* NbTl3Se4 [I-43m], temperature: 600, doping: 21: r²SCAN's bands with HSE06's correction to the gap (without spin-orbit coupling) computed energy gap Eg of the underlying band structure (overlap taken as negative) 2.62 eV